Relaxed structures from a DFT study of O on Si's site at the quadruple Shockley stacking fault (4,4) on (0001) in SiC (P63mc); 4H polytype

They can include metastable forms, forms that only their symmetry keeps from distorting, and reference structures, such as a clean host or a free molecule. Many lattices were held, and may come from another functional. Learned potentials proposed many of the starting structures, and made any amorphous part.

A periodic cell with the fault and a point defect at one site (144 C, 1 O and 143 Si atoms), relaxed in r2SCAN:
288
Lattice="9.2277 -5.3276 0 0 10.6552 0 0 0 30.1986" pbc="T T T"
Si 4.613 -2.663 0.008
Si 7.689 -2.662 0.008
Si 0 0.001 0.008
Si 3.075 0.001 0.008
Si 6.151 0.001 0.008
Si 1.537 2.665 0.008
Si 4.613 2.665 0.008
Si 7.689 2.665 0.008
Si 0 5.329 0.008
Si 3.075 5.329 0.007
Si 6.151 5.329 0.008
Si 1.537 7.993 0.008
C 7.689 -2.668 1.901
C 3.076 -0.004 1.901
C 6.151 -0.004 1.901
C 1.538 2.66 1.901
C 4.614 2.66 1.901
C 7.689 2.66 1.901
C 0 5.324 1.901
C 3.076 5.324 1.9
C 6.151 5.324 1.901
C 1.538 7.988 1.901
C 4.613 7.988 1.901
C 0 10.651 1.901
Si 4.613 -0.893 2.527
Si 7.69 -0.892 2.527
Si 0 1.771 2.527
Si 3.076 1.772 2.527
Si 6.151 1.771 2.527
Si 1.538 4.435 2.526
Si 4.613 4.435 2.526
Si 7.689 4.435 2.527
Si 0 7.099 2.527
Si 3.076 7.099 2.527
Si 6.151 7.099 2.527
Si 1.538 9.763 2.527
C 4.614 -0.898 4.414
C 7.69 -0.898 4.413
C 0.001 1.766 4.413
C 3.076 1.766 4.413
C 6.152 1.766 4.413
C 1.539 4.43 4.413
C 4.613 4.43 4.413
C 7.689 4.43 4.413
C 0 7.093 4.414
C 3.076 7.093 4.414
C 6.152 7.093 4.414
C 1.538 9.757 4.414
Si 6.152 -1.787 5.045
Si 1.538 0.877 5.046
Si 4.614 0.877 5.046
Si 7.69 0.878 5.046
Si 0.001 3.541 5.046
Si 3.076 3.541 5.046
Si 6.151 3.541 5.046
Si 1.538 6.205 5.048
Si 4.614 6.205 5.048
Si 7.69 6.205 5.046
Si 0 8.868 5.045
Si 3.076 8.867 5.047
C 6.153 -1.792 6.937
C 1.539 0.871 6.939
C 4.614 0.871 6.939
C 7.689 0.873 6.938
C 0.003 3.536 6.938
C 3.076 3.536 6.94
C 6.15 3.536 6.938
C 1.538 6.199 6.942
C 4.615 6.199 6.942
C 7.691 6.2 6.938
C 0 8.863 6.937
C 3.076 8.859 6.941
Si 4.614 -0.907 7.563
Si 7.692 -0.905 7.561
Si 0.002 1.76 7.565
Si 3.077 1.759 7.565
Si 6.15 1.76 7.565
Si 1.54 4.423 7.568
Si 4.613 4.422 7.568
Si 7.689 4.423 7.561
Si 0 7.087 7.565
Si 3.076 7.082 7.572
Si 6.153 7.087 7.565
Si 1.538 9.749 7.563
C 4.615 -0.912 9.449
C 7.694 -0.91 9.446
C 7.687 4.418 9.446
C 1.539 9.743 9.449
C 0.004 1.756 9.452
C 3.077 1.754 9.453
C 6.15 1.756 9.452
C 1.54 4.417 9.458
C 4.613 4.417 9.458
C -0.001 7.083 9.452
C 3.077 7.072 9.466
C 6.154 7.083 9.452
Si 7.693 -2.684 10.078
Si 3.077 -0.025 10.075
Si 6.155 -0.024 10.07
Si 1.542 2.642 10.086
Si 4.611 2.642 10.086
Si 7.688 2.643 10.078
Si 0.001 5.307 10.079
Si 3.077 5.291 10.102
Si 6.152 5.307 10.079
Si 9.226 5.304 10.07
Si 1.538 7.967 10.082
Si 4.615 7.967 10.082
C 6.161 -0.03 11.95
C 7.695 -2.685 11.966
C 3.077 -0.026 11.957
C 1.54 2.636 11.979
C 4.614 2.636 11.979
C 7.687 2.642 11.966
C 0.003 5.306 11.966
C 3.077 5.272 12.013
C 6.151 5.306 11.966
C 9.22 5.297 11.95
C 1.54 7.963 11.969
C 4.614 7.963 11.969
Si 6.154 -1.799 12.59
Si 1.541 0.859 12.584
Si 4.613 0.859 12.584
Si 7.691 0.866 12.589
Si 0.002 3.533 12.597
Si 6.152 3.533 12.597
Si 1.539 6.187 12.602
Si 4.614 6.187 12.602
Si 7.691 6.194 12.59
Si 0 8.856 12.59
Si 3.077 8.856 12.59
Si 3.077 3.473 12.655
C 1.366 0.78 14.408
C 4.787 0.78 14.408
C 6.156 -1.8 14.476
C 9.226 -1.781 14.483
C 7.707 0.877 14.475
C 6.155 3.547 14.483
C 9.226 3.528 14.476
C 1.544 6.197 14.487
C 4.609 6.197 14.487
C 7.674 6.204 14.475
C 3.077 8.858 14.475
C 3.077 3.516 14.616
Si 9.217 -3.552 15.102
Si 4.605 -0.902 15.104
Si 7.684 -0.893 15.106
Si 6.164 1.776 15.102
Si 1.516 4.436 15.147
Si 4.638 4.436 15.147
Si 7.697 4.434 15.106
Si 0.006 7.092 15.11
Si 3.077 7.092 15.114
Si 6.148 7.092 15.11
Si 1.549 9.753 15.104
O 3.076 2.09 15.321
C 3.076 1.9 16.932
C 6.151 -3.529 17.002
C 9.214 -3.526 16.989
C 1.546 -0.865 16.991
C 4.608 -0.865 16.991
C 7.687 -0.868 17
C 6.166 1.801 16.989
C 1.522 4.474 17.025
C 4.631 4.474 17.025
C 7.694 4.459 17
C 0.002 7.126 17.002
C 3.077 7.12 17.006
Si 7.688 -4.42 17.622
Si 3.077 -1.754 17.623
Si 6.149 -1.751 17.621
Si 9.219 -1.756 17.631
Si 1.536 0.929 17.559
Si 4.617 0.929 17.559
Si 7.694 0.908 17.622
Si 3.077 3.629 17.643
Si 6.162 3.571 17.632
Si 1.533 6.247 17.635
Si 4.621 6.246 17.635
Si 0.005 8.904 17.621
C 7.69 -4.416 19.508
C 3.076 -1.753 19.508
C 6.148 -1.751 19.507
C 9.223 -1.754 19.514
C 1.552 0.924 19.469
C 4.6 0.924 19.469
C 7.69 0.912 19.508
C 3.076 3.583 19.518
C 6.157 3.573 19.514
C 1.537 6.242 19.519
C 4.616 6.242 19.519
C 0.004 8.904 19.508
Si 4.613 -2.638 20.14
Si 7.686 -2.641 20.138
Si 0.008 0.029 20.119
Si 3.076 0.028 20.117
Si 6.145 0.029 20.119
Si 9.226 0.023 20.139
Si 1.538 2.688 20.13
Si 4.615 2.688 20.13
Si 7.694 2.687 20.138
Si 3.076 5.358 20.146
Si 6.155 5.35 20.14
Si 1.54 8.017 20.14
C 4.613 -2.643 22.026
C 7.687 -2.645 22.024
C 0.006 0.023 22.012
C 3.076 0.023 22.01
C 6.146 0.024 22.012
C 9.226 0.019 22.025
C 1.538 2.683 22.019
C 4.614 2.683 22.019
C 7.693 2.683 22.024
C 3.076 5.348 22.029
C 6.153 5.347 22.025
C 1.539 8.012 22.026
Si 1.54 -0.867 22.645
Si 4.612 -0.866 22.645
Si 7.686 -0.868 22.646
Si 0 1.796 22.647
Si 3.076 1.794 22.646
Si 6.152 1.796 22.647
Si 7.694 4.46 22.646
Si 6.151 -3.533 22.652
Si 1.537 4.458 22.651
Si 4.615 4.457 22.65
Si 0.001 7.122 22.652
Si 3.076 7.124 22.654
C 6.151 -3.537 24.538
C 1.539 -0.872 24.534
C 4.613 -0.872 24.534
C 7.687 -0.872 24.534
C 0 1.791 24.535
C 3.076 1.79 24.534
C 6.152 1.791 24.535
C 1.538 4.453 24.537
C 4.614 4.453 24.537
C 7.692 4.455 24.534
C 0.001 7.118 24.538
C 3.076 7.118 24.539
Si 7.69 -4.426 25.168
Si 3.076 -1.761 25.168
Si 6.15 -1.761 25.168
Si 9.226 -1.762 25.167
Si 1.538 0.902 25.168
Si 4.614 0.902 25.167
Si 7.689 0.902 25.168
Si 3.076 3.565 25.168
Si 6.153 3.566 25.167
Si 1.538 6.229 25.17
Si 4.614 6.229 25.17
Si 0.001 8.894 25.168
C 7.689 -4.431 27.061
C 3.075 -1.767 27.061
C 6.151 -1.767 27.061
C 9.226 -1.767 27.06
C 1.538 0.897 27.061
C 4.613 0.897 27.061
C 7.689 0.896 27.061
C 3.076 3.56 27.061
C 6.152 3.56 27.061
C 1.538 6.224 27.062
C 4.614 6.224 27.062
C 0 8.888 27.061
Si 6.151 -3.544 27.687
Si 1.538 -0.88 27.687
Si 4.613 -0.88 27.687
Si 7.689 -0.88 27.687
Si 0 1.784 27.687
Si 3.076 1.783 27.687
Si 6.151 1.784 27.687
Si 1.537 4.447 27.687
Si 4.614 4.447 27.687
Si 7.69 4.447 27.687
Si 0 7.111 27.687
Si 3.076 7.111 27.687
C 6.152 -3.549 29.573
C 1.538 -0.886 29.574
C 4.613 -0.886 29.574
C 7.689 -0.886 29.574
C 0 1.778 29.574
C 3.075 1.778 29.574
C 6.151 1.778 29.573
C 1.537 4.442 29.573
C 4.613 4.442 29.574
C 7.689 4.442 29.574
C -0.001 7.106 29.574
C 3.075 7.106 29.574

A periodic cell with the fault and a point defect at one site (144 C, 1 O and 143 Si atoms), relaxed in r2SCAN:
288
Lattice="9.2277 -5.3276 0 0 10.6552 0 0 0 30.1986" pbc="T T T"
Si 4.614 -2.664 0.007
Si 7.69 -2.664 0.007
Si 0 -0.001 0.007
Si 3.076 -0.001 0.007
Si 6.152 0 0.007
Si 1.538 2.663 0.007
Si 4.614 2.663 0.007
Si 7.69 2.663 0.007
Si 0 5.327 0.007
Si 3.076 5.327 0.007
Si 6.152 5.327 0.007
Si 1.538 7.991 0.007
C 4.614 -2.664 1.899
C 7.69 -2.664 1.899
C 0 -0.001 1.899
C 3.076 -0.001 1.899
C 6.152 0 1.899
C 1.539 2.663 1.899
C 4.614 2.663 1.899
C 7.69 2.663 1.899
C 0 5.327 1.899
C 3.077 5.327 1.899
C 6.152 5.327 1.899
C 1.538 7.991 1.899
Si 6.152 -3.552 2.524
Si 1.538 -0.889 2.524
Si 4.614 -0.888 2.524
Si 7.69 -0.888 2.523
Si 0 1.775 2.523
Si 3.077 1.775 2.524
Si 6.152 1.776 2.524
Si 1.539 4.439 2.523
Si 4.615 4.439 2.524
Si 7.69 4.439 2.523
Si 0 7.103 2.524
Si 3.077 7.103 2.524
C 6.152 -3.552 4.41
C 1.539 -0.889 4.41
C 4.614 -0.888 4.41
C 7.69 -0.888 4.409
C 0 1.775 4.409
C 3.077 1.775 4.41
C 6.153 1.776 4.41
C 1.539 4.44 4.409
C 4.615 4.44 4.41
C 7.69 4.439 4.41
C 0 7.104 4.41
C 3.077 7.103 4.41
Si 7.69 -4.44 5.04
Si 3.077 -1.776 5.041
Si 6.152 -1.776 5.041
Si 1.539 0.887 5.04
Si 4.615 0.887 5.041
Si 7.691 0.888 5.041
Si 0.001 3.551 5.039
Si 3.077 3.552 5.04
Si 6.153 3.552 5.041
Si 1.538 6.216 5.04
Si 4.614 6.215 5.041
Si 0.001 8.879 5.041
C 3.077 -1.776 6.934
C 6.153 -1.777 6.933
C 1.539 0.887 6.932
C 4.616 0.887 6.934
C 7.691 0.888 6.933
C 0.001 3.551 6.93
C 3.077 3.552 6.932
C 6.153 3.552 6.934
C 1.538 6.217 6.932
C 4.614 6.215 6.934
C 7.689 6.215 6.932
C 0.001 8.88 6.934
Si 6.152 -3.553 7.559
Si 1.539 -0.888 7.558
Si 4.615 -0.889 7.559
Si 7.692 -0.889 7.555
Si -0.001 1.775 7.553
Si 3.078 1.775 7.555
Si 6.154 1.776 7.559
Si 1.539 4.441 7.553
Si 4.615 4.439 7.558
Si 7.691 4.44 7.559
Si 0.001 7.104 7.559
Si 3.076 7.103 7.559
C 9.225 -3.553 9.437
C 1.54 -0.888 9.446
C 4.616 -0.89 9.446
C 7.694 -0.89 9.44
C 3.076 1.776 9.441
C 6.155 1.775 9.446
C 1.538 4.443 9.437
C 4.615 4.438 9.446
C 7.691 4.44 9.448
C 0.001 7.105 9.446
C 3.076 7.102 9.448
C 6.151 7.102 9.446
Si 7.69 -2.665 10.069
Si 0.003 0.002 10.07
Si 3.079 0 10.07
Si 6.158 -0.003 10.068
Si 1.534 2.666 10.052
Si 4.615 2.661 10.071
Si 7.692 2.665 10.076
Si 0.001 5.329 10.069
Si 3.076 5.325 10.07
Si 6.153 5.327 10.075
Si 1.539 7.991 10.075
Si 4.614 7.989 10.076
C 6.163 -0.006 11.949
C 1.525 2.671 11.928
C 7.688 -2.666 11.957
C 0.006 0.006 11.962
C 3.078 0.004 11.959
C 4.612 2.66 11.959
C 7.693 2.669 11.966
C 0.001 5.331 11.957
C 3.074 5.32 11.962
C 6.152 5.326 11.963
C 1.54 7.992 11.963
C 4.612 7.986 11.966
Si 7.691 -4.439 12.587
Si 3.077 -1.773 12.59
Si 6.151 -1.779 12.589
Si 9.219 -1.771 12.58
Si 1.547 0.912 12.555
Si 4.62 0.885 12.587
Si 7.692 0.891 12.589
Si 3.06 3.533 12.555
Si 6.15 3.549 12.59
Si 1.538 6.214 12.587
Si 4.61 6.205 12.591
Si 0.008 8.888 12.591
C 4.783 0.79 14.417
C 1.557 1.02 14.443
C 2.971 3.47 14.443
C 7.695 -4.442 14.474
C 3.081 -1.771 14.477
C 6.15 -1.802 14.476
C 9.198 -1.759 14.47
C 7.711 0.903 14.476
C 6.15 3.545 14.477
C 1.543 6.213 14.474
C 4.588 6.167 14.478
C 0.03 8.926 14.478
O 2.805 1.932 14.886
Si 9.209 -3.514 15.115
Si 4.616 -0.894 15.116
Si 7.674 -0.878 15.107
Si 1.591 -0.82 15.118
Si 6.158 1.778 15.116
Si 1.496 4.438 15.115
Si 4.582 4.361 15.118
Si 7.692 4.445 15.11
Si 0.019 7.126 15.109
Si 3.073 7.1 15.11
Si 6.142 7.076 15.109
C 9.221 -3.547 17.002
C 1.543 -0.875 17.002
C 4.62 -0.896 17.002
C 7.688 -0.887 17.001
C 6.162 1.775 17.002
C 1.53 4.442 17.002
C 4.605 4.429 17.002
C 7.687 4.44 17.001
C 0.005 7.11 17
C 3.074 7.106 17.001
C 6.148 7.096 17
C 3.077 1.775 17.205
Si 3.079 -1.771 17.628
Si 6.152 -1.78 17.626
Si 9.224 -1.774 17.632
Si 1.528 0.891 17.635
Si 4.624 0.882 17.607
Si 7.694 0.89 17.626
Si 6.15 3.547 17.628
Si 3.069 3.559 17.635
Si 1.537 6.22 17.628
Si 4.61 6.211 17.623
Si 7.686 6.214 17.628
Si 0.002 8.885 17.622
C 3.075 -1.774 19.513
C 6.153 -1.779 19.513
C 9.226 -1.775 19.517
C 1.526 0.887 19.53
C 4.621 0.884 19.518
C 7.693 0.888 19.513
C 3.071 3.562 19.53
C 6.15 3.552 19.513
C 1.537 6.218 19.514
C 4.611 6.215 19.511
C 7.687 6.215 19.515
C -0.001 8.882 19.511
Si 4.613 -2.663 20.139
Si 7.689 -2.665 20.142
Si 3.076 0.003 20.139
Si 6.156 -0.003 20.141
Si 1.535 2.665 20.147
Si 4.611 2.662 20.139
Si 7.689 2.664 20.139
Si 0 5.329 20.142
Si 3.074 5.334 20.148
Si 6.149 5.327 20.14
Si 9.221 5.326 20.148
Si 1.537 7.994 20.14
C 4.613 -2.664 22.027
C 7.689 -2.665 22.029
C 3.075 0 22.028
C 6.154 -0.001 22.03
C 1.536 2.665 22.033
C 4.613 2.664 22.028
C 7.689 2.664 22.027
C 0 5.328 22.029
C 3.075 5.331 22.033
C 6.15 5.327 22.028
C 9.224 5.326 22.033
C 1.537 7.993 22.028
Si 6.15 -3.552 22.654
Si 9.226 -3.552 22.657
Si 1.537 -0.887 22.655
Si 4.614 -0.887 22.653
Si 7.691 -0.889 22.656
Si 3.075 1.776 22.655
Si 6.151 1.775 22.653
Si 1.537 4.441 22.657
Si 4.612 4.44 22.655
Si 7.687 4.439 22.656
Si -0.001 7.104 22.654
Si 3.075 7.106 22.656
C 6.151 -3.552 24.541
C 1.538 -0.888 24.542
C 4.614 -0.888 24.541
C 7.69 -0.888 24.542
C -0.001 1.776 24.543
C 3.075 1.776 24.541
C 6.152 1.775 24.541
C 1.538 4.44 24.543
C 4.613 4.44 24.541
C 7.688 4.439 24.542
C -0.001 7.104 24.541
C 3.075 7.105 24.542
Si 7.689 -4.44 25.173
Si 3.076 -1.775 25.173
Si 6.151 -1.776 25.172
Si 1.538 0.888 25.172
Si 4.614 0.888 25.172
Si 7.69 0.888 25.172
Si 0 3.552 25.173
Si 3.076 3.552 25.172
Si 6.151 3.551 25.173
Si 1.537 6.216 25.173
Si 4.613 6.216 25.172
Si -0.001 8.88 25.172
C 7.689 -4.44 27.065
C 3.076 -1.776 27.065
C 6.152 -1.776 27.064
C 1.538 0.888 27.065
C 4.614 0.887 27.064
C 7.69 0.888 27.064
C 0 3.551 27.065
C 3.076 3.552 27.065
C 6.152 3.551 27.065
C 1.538 6.216 27.065
C 4.614 6.215 27.065
C 0 8.879 27.064
Si 6.152 -3.552 27.689
Si 1.538 -0.888 27.689
Si 4.614 -0.888 27.689
Si 7.69 -0.888 27.689
Si 0 1.775 27.689
Si 3.076 1.776 27.688
Si 6.152 1.775 27.688
Si 1.538 4.44 27.689
Si 4.614 4.439 27.689
Si 7.69 4.439 27.689
Si 0 7.103 27.689
Si 3.076 7.104 27.689
C 6.152 -3.552 29.575
C 1.538 -0.888 29.575
C 4.614 -0.888 29.575
C 7.69 -0.888 29.575
C 0 1.775 29.575
C 3.076 1.775 29.574
C 6.152 1.775 29.575
C 1.538 4.439 29.575
C 4.614 4.439 29.575
C 7.69 4.439 29.575
C 0 7.103 29.575
C 3.076 7.103 29.575

A periodic cell with the fault and a point defect at one site (144 C, 1 O and 143 Si atoms), relaxed in r2SCAN:
288
Lattice="9.2277 -5.3276 0 0 10.6552 0 0 0 30.1986" pbc="T T T"
Si 4.615 -2.664 0.011
Si 7.69 -2.664 0.011
Si 0.001 0 0.01
Si 3.076 0 0.011
Si 6.153 0 0.011
Si 1.538 2.664 0.011
Si 4.615 2.664 0.011
Si 7.69 2.664 0.011
Si 0.001 5.327 0.011
Si 3.076 5.328 0.011
Si 6.152 5.327 0.011
Si 1.539 7.991 0.011
C 4.614 -2.664 1.903
C 7.69 -2.664 1.903
C 0 0 1.903
C 3.076 0 1.902
C 6.152 0 1.903
C 1.538 2.664 1.903
C 4.614 2.664 1.903
C 7.69 2.664 1.903
C 0 5.327 1.903
C 3.076 5.327 1.903
C 6.152 5.327 1.903
C 1.538 7.991 1.903
Si 6.152 -3.552 2.527
Si 1.538 -0.888 2.527
Si 4.614 -0.888 2.527
Si 7.69 -0.888 2.527
Si 0 1.776 2.527
Si 3.076 1.776 2.527
Si 6.152 1.776 2.527
Si 1.538 4.44 2.527
Si 4.614 4.439 2.527
Si 7.69 4.44 2.527
Si 0 7.103 2.527
Si 3.076 7.103 2.527
C 6.152 -3.552 4.413
C 1.538 -0.889 4.413
C 4.614 -0.888 4.413
C 7.69 -0.889 4.413
C 0 1.775 4.413
C 3.076 1.775 4.413
C 6.152 1.775 4.413
C 1.538 4.439 4.413
C 4.614 4.439 4.413
C 7.69 4.439 4.413
C 0 7.103 4.413
C 3.076 7.103 4.413
Si 7.69 -4.44 5.045
Si 3.076 -1.776 5.044
Si 6.152 -1.777 5.044
Si 1.538 0.887 5.044
Si 4.614 0.887 5.044
Si 7.69 0.887 5.045
Si 0 3.551 5.044
Si 3.076 3.551 5.044
Si 6.152 3.551 5.044
Si 1.538 6.215 5.045
Si 4.614 6.215 5.045
Si 0 8.879 5.045
C 3.076 -1.776 6.936
C 6.152 -1.777 6.936
C 1.538 0.887 6.936
C 4.614 0.887 6.936
C 7.69 0.887 6.937
C 0 3.551 6.936
C 3.076 3.551 6.936
C 6.152 3.551 6.936
C 1.538 6.215 6.937
C 4.614 6.215 6.937
C 7.689 6.215 6.937
C 0 8.878 6.937
Si 6.151 -3.552 7.562
Si 4.614 -0.889 7.561
Si 7.691 -0.889 7.561
Si 0 1.775 7.561
Si 3.076 1.775 7.56
Si 6.152 1.775 7.561
Si 1.538 4.439 7.561
Si 4.614 4.439 7.561
Si 7.689 4.439 7.562
Si 0 7.102 7.562
Si 3.076 7.103 7.561
Si 1.538 9.766 7.561
C 4.615 -0.889 9.447
C 7.691 -0.89 9.448
C 0 1.775 9.447
C 3.076 1.775 9.445
C 6.152 1.774 9.447
C 1.539 4.44 9.447
C 4.613 4.439 9.447
C 7.689 4.438 9.449
C 0 7.102 9.45
C 3.076 7.104 9.448
C 6.151 7.102 9.45
C 1.538 9.766 9.447
Si 4.613 -2.664 10.077
Si 7.69 -2.665 10.075
Si 3.077 -0.002 10.071
Si 6.154 -0.002 10.074
Si 1.538 2.663 10.071
Si 4.614 2.662 10.073
Si 7.688 2.661 10.075
Si 0.001 5.325 10.077
Si 3.076 5.328 10.074
Si 6.15 5.326 10.075
Si 1.538 7.99 10.075
Si 0 10.654 10.073
C 4.612 -2.663 11.966
C 7.69 -2.667 11.964
C 0.001 -0.001 11.96
C 3.078 -0.002 11.955
C 6.155 -0.003 11.959
C 1.539 2.664 11.956
C 4.613 2.662 11.958
C 7.687 2.66 11.963
C 0.001 5.323 11.966
C 3.076 5.33 11.959
C 6.149 5.325 11.963
C 1.537 7.991 11.964
Si 3.073 -1.773 12.59
Si 6.152 -1.776 12.59
Si 1.543 0.89 12.574
Si 4.617 0.885 12.583
Si 7.691 0.884 12.592
Si 0.002 3.546 12.59
Si 6.148 3.548 12.59
Si 9.224 3.55 12.585
Si 3.076 3.554 12.583
Si 1.539 6.214 12.59
Si 4.612 6.216 12.592
Si 7.687 6.211 12.585
C 3.068 -1.767 14.483
C 6.153 -1.777 14.478
C 1.552 0.894 14.46
C 4.62 0.882 14.461
C 7.694 0.881 14.481
C 0.005 3.538 14.483
C 6.144 3.546 14.478
C 3.075 3.558 14.461
C 9.221 3.551 14.47
C 1.539 6.215 14.478
C 4.611 6.22 14.481
C 7.687 6.208 14.47
Si 6.154 -3.552 15.105
Si 1.522 -0.864 15.083
Si 4.614 -0.882 15.107
Si 7.698 -0.9 15.11
Si 0.014 1.748 15.084
Si 3.092 1.784 15.108
Si 6.151 1.767 15.111
Si 1.544 4.434 15.107
Si 4.607 4.441 15.111
Si 7.679 4.432 15.104
Si 0.002 7.103 15.105
Si 3.071 7.114 15.11
C 3.256 1.879 16.935
C 6.165 -3.547 17
C 4.621 -0.88 17.001
C 7.729 -0.935 17.004
C 1.439 -0.787 16.987
C 0.04 1.637 16.987
C 6.18 1.758 17.005
C 1.55 4.439 17.001
C 7.662 4.422 16.998
C 4.614 4.471 17.005
C 0.012 7.11 17
C 3.056 7.158 17.004
O 1.258 0.725 17.479
Si 6.162 -1.778 17.628
Si 3.053 -1.692 17.636
Si 4.623 0.89 17.634
Si 7.716 0.866 17.628
Si 0.062 3.487 17.636
Si 6.136 3.541 17.626
Si 3.084 3.556 17.634
Si 9.189 3.555 17.635
Si 1.542 6.223 17.628
Si 4.609 6.246 17.628
Si 7.675 6.178 17.635
C 3.073 -1.762 19.515
C 6.158 -1.776 19.514
C 4.626 0.887 19.521
C 7.699 0.881 19.514
C 0.011 3.54 19.515
C 6.149 3.548 19.514
C 3.082 3.561 19.521
C 9.221 3.551 19.515
C 1.542 6.219 19.514
C 4.613 6.225 19.514
C 7.687 6.208 19.515
C 1.538 0.886 19.723
Si 4.615 -2.657 20.139
Si 7.694 -2.67 20.14
Si 3.095 0.003 20.146
Si 6.16 -0.002 20.144
Si 1.551 2.677 20.146
Si 4.614 2.662 20.146
Si 7.686 2.659 20.142
Si 0.008 5.323 20.139
Si 3.08 5.333 20.144
Si 6.147 5.325 20.142
Si 1.537 7.996 20.14
Si 9.215 5.319 20.152
C 4.615 -2.661 22.027
C 7.693 -2.666 22.027
C 3.085 -0.001 22.045
C 6.157 -0.002 22.032
C 1.543 2.67 22.045
C 4.615 2.663 22.033
C 7.689 2.661 22.029
C 0.004 5.326 22.027
C 3.078 5.331 22.032
C 6.15 5.326 22.029
C 9.22 5.322 22.046
C 1.539 7.994 22.027
Si 6.153 -3.552 22.654
Si 1.539 -0.887 22.659
Si 4.622 -0.89 22.662
Si 7.694 -0.89 22.656
Si 0.003 1.774 22.659
Si 3.079 1.776 22.662
Si 6.153 1.774 22.658
Si 1.542 4.445 22.662
Si 4.614 4.439 22.658
Si 7.684 4.435 22.662
Si 0.001 7.103 22.654
Si 3.078 7.106 22.656
C 6.153 -3.552 24.542
C 1.54 -0.889 24.546
C 4.618 -0.889 24.548
C 7.693 -0.889 24.543
C 0.001 1.776 24.546
C 3.078 1.776 24.548
C 6.153 1.775 24.545
C 1.54 4.442 24.548
C 4.615 4.44 24.545
C 7.688 4.437 24.547
C 0.001 7.103 24.542
C 3.077 7.105 24.543
Si 7.691 -4.441 25.175
Si 3.078 -1.776 25.176
Si 6.155 -1.777 25.176
Si 1.539 0.888 25.176
Si 4.616 0.887 25.177
Si 7.692 0.887 25.174
Si 0.002 3.552 25.176
Si 3.077 3.552 25.177
Si 6.151 3.55 25.177
Si 1.54 6.217 25.176
Si 4.615 6.216 25.174
Si 0.001 8.879 25.175
C 7.69 -4.44 27.067
C 3.077 -1.776 27.068
C 6.154 -1.777 27.068
C 1.539 0.888 27.068
C 4.615 0.887 27.069
C 7.691 0.888 27.067
C 0.001 3.552 27.068
C 3.077 3.552 27.069
C 6.152 3.551 27.069
C 1.539 6.216 27.068
C 4.615 6.216 27.067
C 0.001 8.879 27.067
Si 6.153 -3.552 27.692
Si 1.539 -0.888 27.692
Si 4.615 -0.889 27.692
Si 7.691 -0.888 27.692
Si 0.001 1.776 27.692
Si 3.077 1.776 27.692
Si 6.153 1.775 27.693
Si 1.539 4.44 27.692
Si 4.615 4.44 27.693
Si 7.69 4.439 27.692
Si 0.001 7.103 27.692
Si 3.077 7.104 27.692
C 6.153 -3.552 29.578
C 1.539 -0.888 29.578
C 4.615 -0.888 29.578
C 7.69 -0.888 29.578
C 0.001 1.776 29.578
C 3.077 1.776 29.578
C 6.153 1.775 29.578
C 1.539 4.44 29.578
C 4.614 4.44 29.578
C 7.69 4.439 29.578
C 0.001 7.103 29.578
C 3.077 7.103 29.578
